crystal, symmetry, system, theory, remark, hole mass (harmonic mean over directions) [m_e]
bixbyite In₂O₃, -, -2% equibiaxial strain in (001), GGA-PBEsol, doubtful, 3.179
Ba3Ti2SnO9, Cmmm, +3.38% shear strain between [010] and [100], r²SCAN, doubtful, 1.257
rock-salt NaBr, Fm3̄m, -, GGA-PBEsol, -, 0.956
Ge₂As₂Te₅, P3̄m1, uniaxially strained by +1% along [112̄0], rev-vdW-DF2, doubtful: the gap is so narrow that the bands may be inverted, 0.064